GLLB-SC predicts that a nanosheet of ZrSnS₄ has a mean electron mass of 0.34 electron masses.